DFT results

bare Rh(111) substrate, ordered monolayer of the thiol C2H6S (R-SH → RS* + ½ H2, R = ethyl), Γ = 4.6 molecules nm⁻², 2/cell / r²SCAN+rVV10 on rev-vdW-DF2 geometries (remark: not checked against measurements) / SAM formation energy per molecule vs the unfunctionalized surface and gas-phase precursor (negative if exothermic) -2.19 eV / φ (uncoated substrate) 5.25 eV
GaN(10-10) with one NH2 on each top Ga and one H on each top N, with adsorbed MoO2Cl2, adsorbed as the whole molecule, 1.01 per square nanometre / r²SCAN+rVV10 / shortest adsorbate–surface Mo–N distance 2.22 angstrom / length of the shortest N-H···O H-bond, measured from the surface H atom to the acceptor 2.14 angstrom / largest-magnitude change in Mo-Cl bond length on adsorption (signed) 0.308 angstrom / largest-magnitude change in Mo-O bond length on adsorption (signed) 0.043 angstrom
antiparallel CdCl2/SnSe2 heterobilayer with AbC BaC stacking (CdCl2 on top), site order bottom to top, uppercase = anion, coherently strained layers / optB86b-vdW (remark: not checked against measurements) / potential step (top vacuum minus bottom vacuum) 67.5 mV / wavenumber of the rigid-layer shear mode 15.1 cm⁻¹ / interlayer breathing mode of rigid layers 28.5 cm⁻¹
Si, Ge_Si-Zn_Si pair, total magnetization (μB): 1 for q = -1, 0 for q = -2 / DD-r²SCAN (remark: such values missed their lab check) / emission linewidth at 0 K for electron capture by the -1 charge state 0.16 eV
zircon-type HfSiO4, point defect Co_Hf, charge 0, spin 5/2, about Cs symmetry, nucleus: Co with 6 O at 1.98 to 2.12 Å, part of the defect and with the most spin / r²SCAN on HSE06 geometries / net spin within the atom's Voronoi cell 3.161 electrons
Cu2O (space group Pn-3m), Cl_O-N_O pair, defect charge 0, Cs point symmetry / PBEsol at r²SCAN's lattice (remark: the structure may be metastable in r2SCAN) / average distance between the defect N atom and 4 neighboring Cu atoms 1.845 angstrom
Mo3Si (space group Pm-3n), point defect Ga_Mo, chemical potentials bounded by the elemental phases or spontaneous vacancy formation, competing compounds not considered / optB86b-vdW on r²SCAN geometries (remark: not checked against measurements) / heat of solution of bulk gallium at the Mo-rich limit 1.76 eV / heat of solution of bulk gallium at the Si-rich limit 1.36 eV
W (space group Im-3m), ledge along [0-11] characteristic of vicinal planes tilted towards (100) from the (211) face, no reconstruction, monolayer-high, from the (411) vicinal surface with 4.6 Å wide terraces / RPBE on rescaled PBEsol geometries (remark: the same calculation in r2SCAN+rVV10 missed its lab check; depends on the convention for the terraces' area, here their perpendicular projection) / energy to form one repeat length of step edge 550 meV / step formation energy β per unit length 121.6 meV/Å
ZnTe (F-43m) with N on 6.25% of the Te sites (1.1×10²¹ cm⁻³), periodic array of neutral dopants, at the undoped r2SCAN+rVV10 lattice, no spin-orbit coupling / TASK on r²SCAN geometries (remark: not checked against measurements) / Fermi energy below the valence band edge for jellium doping of the pure host to the same hole density 0.257 eV
amorphous Ga-Zn oxide (Ga:Zn = 5:1), O atom (neighbours Ga at 1.85 Å (which has 4 O), Ga at 1.87 Å (4 O), Zn at 2.00 Å (4 O); 2.5 Å from the defect) at an O vacancy holding one H (charge +1; as H on metal; the missing O was bonded to 2 Ga and 1 Zn; nearest metals Ga at 1.7 Å, Zn at 2.0 Å, Ga at 2.5 Å, Ga at 2.8 Å and Ga at 3.2 Å) / r²SCAN (remark: not checked against measurements; a learned potential made the glass; without the cell's charged background, about 0.2 eV higher per unit of positive charge; with the core hole its sign may differ) / initial-state O 1s core-level binding energy shift relative to the O average in the defect-free film 0.50 eV / defect-induced initial-state shift in the O 1s binding energy of the same atom 0.50 eV
a shorted capacitor of tetragonal (P4mm) KNbO3 (001) between Rh-ended RhAl(001) electrodes, 16 cation planes thick, ending in NbO2 below and KO above, CsCl-type RhAl strained to fit the film, abrupt single-domain model, polarized toward the top interface, at the interface that the polarization points away from / r²SCAN+rVV10 (remark: not checked against measurements; the electrode is strained by up to 5.6%) / out-of-plane separation Δz between the film's outermost cations and the electrode's terminating plane 2.19 angstrom / buckling of the first electrode layer 0.00 angstrom / electrode Bader charge (half nearest the interface) 0.55 e/nm² / mean Bader charge q_Bader of the film's outermost O -1.17 e / Δz_max of the film's O beyond its outermost cations 0.08 angstrom
Si-site N complexed with H in the vicinity of the Si(001)–Si2N2O interface, 3.9 Å from interface 1 on the Si side / HSE (remark: one site in one model) / integrated spin density in charge state 0 0.00 μ_B
formation of BHN(C(CH3)(NCH(CH3)2))(CH(CH3)2)* and H* from BH2N(C(CH3)(NCH(CH3)2))(CH(CH3)2)* on the (111) surface of copper / harmonic transition-state theory on optB88-vdW//rev-vdW-DF2 (remark: the same calculation in rev-vdW-DF2 missed its lab check on barriers; a lower, chelated state may have been missed) / lg(k_fwd/s⁻¹) at 200 °C 6.7 / lg(k_fwd/s⁻¹) at 300 °C 7.8 / lg(k_fwd/s⁻¹) at 400 °C 8.7
polar orthorhombic (Pca21) HfO2 with S on 6.25% of the anion sites, stress-free, Hf32O60S4 cell, single domain, axis 1 the long one and 3 along the polarization as counted from fluorite / HSE (remark: not checked against measurements) / e33 -1.65 C/m2 / e31 -1.47 C/m2 / e32 -1.69 C/m2 / e15 -0.35 C/m2 / e24 0.43 C/m2
Mo (space group Im-3m), Bi solute atom at the (110) surface, non-reconstructed (5 4 -1) slab, steps ∥ [1-11], 11.5 Å terraces, 8.1 Å of step per Bi atom, E = 0 for Bi occupying a first-layer Mo lattice site at the terrace center / GGA-PBEsol (remark: not checked against measurements; the guest largely left this site as it relaxed) / site energy for substitution of a top-layer Mo atom at the foot of the step 1.40 eV
wurtzite AlN (space group P63mc), Be on Al's site next to Li on Al's site, charge -1, spin 1, about C1 symmetry, nucleus: Al with 4 N at 1.87 to 1.91 Å, 4.58 Å from the atom with the most spin / DD-PBE0 on HSE06 geometries (remark: the isotropic part lacks core polarization) / isotropic component of the aluminum-27 hyperfine interaction -12.9 MHz / ²⁷Al anisotropic hyperfine constant b (A∥ = a + 2b) 0.49 MHz
cubic Y2O3 (space group Ia-3), Ge_Y-H_i pair, charge +1, spin 1/2, on the Y site with 6 O at a mean 2.28 Å, about C1 symmetry, nucleus: O with 1 Ge at 1.85 Å and 3 Y at 2.33 to 2.54 Å, 1.85 Å from the atom with the most spin / PBEsol on HSE06 geometries (remark: this charge is never the stable one) / isotropic ¹⁷O hyperfine constant A_iso -62.8 MHz / ¹⁷O anisotropic hfi parameter (A∥ − a)/2 -18.9 MHz / ¹⁷O nuclear quadrupole coupling e²Qq/h -4.64 MHz / net spin within the atom's Voronoi cell 0.121 electrons
SiO2-on-Si(001) system compressed by 1.5% along both in-plane axes, O atom (bonded to 2 Si at 1.65 to 1.66 Å with an angle of 137°; 2.9 Å from the defect's centre; 0.4 Å into the Si from the interface) at a Si vacancy (charge +1; spin moment 1 μB; 2.1 Å into the Si from the interface) in a stack / r²SCAN ΔSCF on HSE06 geometries (remark: atoms' shifts narrowly missed their lab check; one small model of the interface; the mean of any spin-split line; includes this model's interface dipole) / O 1s chemical shift from the average binding energy in the bulk-like region of the amorphous SiO2 in the absence of the defect -1.21 eV
single Be impurity atom in fluorosilicate glass (FSG) (SiOF) with 7% F, net charge +1, mean of per-cell minimum-energy sites / r²SCAN (remark: this method missed its lab check; the glass is a bond-switching model) / minimum interatomic distance to Be 1.44 angstrom
WN (space group Pm-3m), point defect Ta_W / r²SCAN / partial charge on tantalum from Bader analysis 1.83 e / Ta site moment, m(Ta) 0 μ_B / defect relaxation volume 1.6 Å^3 / shortest Ta-N interatomic distance 2.08 angstrom
HfN (space group Fm-3m), bound Br–vacancy pair, with the vacancy on the N site,, Br adjacent to 6 Hf and 12 N / r²SCAN+rVV10 on rescaled r²SCAN geometries (remark: not checked against measurements; the small cell strains the interstitial, raising its energy) / Eb of interstitial Br to the vacancy (no ZPE, Eb > 0 for attraction) 5.82 eV / Eb(Br–vacancy) for interstitial Br (positive = bound, incl. r²SCAN ZPE) 5.82 eV
one B atom on free-standing single-layer 1H-MoS2 bearing one top-face O-for-S substitution / rev-vdW-DF2 on r²SCAN+rVV10 geometries (remark: r2SCAN+rVV10 missed the one such barrier measured; bonds of the sheet break open; a trap on the path costs more to leave; only between two bound sites, not for getting free; partly strain, at r2SCAN+rVV10's lattice constant) / barrier to pass through the sheet from where it lands, from above 1.30 eV / barrier for passage through the layer for an atom arriving from below, measured from where it lands 1.38 eV
ZnO (space group P63mc), wurtzite, [2-1-10] tension at a fixed hydrostatic pressure of 8 GPa, other stress components relaxed, stress and strain relative to the hydrostatic state / GGA-PBEsol (remark: not checked against measurements) / ideal tensile strength σ_ideal at the first Cauchy stress maximum 10.6 GPa / engineering strain corresponding to the ideal tensile strength 14.6 %
amorphous indium zinc oxide with an atomic In:Zn ratio of 1:5, Zn atom (bonded to 4 O; 3.30 Å from the defect) at interstitial H (charge +1; as a hydroxyl; nearest metals Zn at 2.3 Å, Zn at 2.4 Å, Zn at 2.8 Å, Zn at 2.8 Å and Zn at 2.8 Å) / r²SCAN (remark: such values missed their lab check; a learned potential made the glass) / QCC C_Q for Zn-67 27.0 MHz / quadrupolar asymmetry parameter ηQ 0.37
reaction AlH(Me-amd)* → AlH* + Me-amd* on Al/Cu-terminated η2-CuAl(001) (axes b < c < a), Me-amd: N,N'-dimethylacetamidinate / rev-vdW-DF2 (remark: this method missed its lab check) / Ea from the adsorbed reactant 0.80 eV
isolated Y adatom on Al(111) / transition-state theory on RPBE with r²SCAN+rVV10's prefactor (remark: the same calculation in r2SCAN+rVV10 missed its lab check on barriers) / rate constant k_hop(25 °C) per path, easiest direction 1.3e+10 s⁻¹ / rate constant k_hop(100 °C) per path, easiest direction 3.4e+10 s⁻¹
non-crystalline In–Ga–Zn oxide with [In]:[Ga]:[Zn] = 2:1:2, O atom (bonded to 3 In; 2.66 Å from the defect) at an O vacancy holding two H (charge 0; as two H on metals; the missing O was bonded to 1 In, 1 Ga and 1 Zn; nearest metals Ga at 1.7 Å, Zn at 2.1 Å, In at 2.2 Å, Zn at 3.4 Å and Ga at 3.5 Å) / LAK on r²SCAN geometries (remark: such values missed their lab check; a learned potential made the glass) / ¹⁷O NMR quadrupolar coupling parameter C_Q 5.62 MHz
the reaction N2O* → N2* + O* on Ru(0001) precovered with 1.3 dmbd per nm², 1.59 nm² cell, dmbd: 2,3-dimethylbutadiene / rev-vdW-DF2 (remark: not checked against measurements) / reaction energy for separately adsorbed reactants and products -2.85 eV
reaction SiH4* → SiH3* + H* on Ru/Si-terminated CsCl-type RuSi(110) precovered with 13.4 O per nm², slab area 0.97 × 10⁻¹⁴ cm² per cell / r²SCAN+rVV10//rev-vdW-DF2 (remark: the same calculation in rev-vdW-DF2 missed its lab check on clean surfaces' barriers; the layer has a lower arrangement that the search missed; the surface itself rearranges; counts from the reactant's rearranged layer; the top may be too high, as its layer is in a higher form than the reactant's; may include a further rebuilding of the surface; DFT didn't follow the whole path; an earlier saddle may be higher; it binds differently on the clean surface) / TS energy shift, covered minus clean surface, gas-referenced 1.35 eV
SiGe (F-43m) at a substitutional O doping level of 7.3×10²⁰ cm⁻³ (Si-site dopant fraction x = 3.12%), ordered alloy host, periodically repeated neutral impurities of 3m point symmetry, r2SCAN lattice of the dopant-free host, spin-orbit coupling not included / LAK on r²SCAN geometries (remark: not checked against measurements; another form is close in energy, and other methods may prefer it; one dopant per cell can't show mixed charge states) / number of free carriers each dopant contributes to the host bands 0.00
one Re atom on free-standing monolayer h-BN with a 21.8° tilt boundary of pentagons and heptagons, with N-N bonds / rev-vdW-DF2 on r²SCAN+rVV10 geometries (remark: the same calculation in r2SCAN+rVV10 missed its lab check; the saddle is unconfirmed) / ETS − E_free atom for penetration through the sheet 0.59 eV / saddle-point energy for permeation through the sheet, relative to an adatom on the pristine sheet 0.77 eV
BN (space group P63mc), wurtzite, uniaxial tension along [2-1-10], all other stress components relaxed / r²SCAN (remark: past the first instability in r2SCAN) / minimum phonon frequency over q-points commensurate with a small supercell at a tensile strain of 17.5% (excluding acoustic modes at Γ, imaginary given as negative) 5.86 THz